DFT results

| compound | symmetry | functional | average distance from the Ta site to its 7 nearest neighbors [angstrom] |
|---|---|---|---|
| nickel tantalum selenide NiTa2Se6 | C2/m | r2SCAN+rVV10 | 2.627 |